{"formula": "La2FeSnO6", "sg": "R-3", "case": "Zr substituting for La, 1 in 6", "xc": "BEEF-vdW", "remark": "not the ground state; doubtful: it includes the strain energy of another functional's geometry", "substitution energy [eV]": 1.00}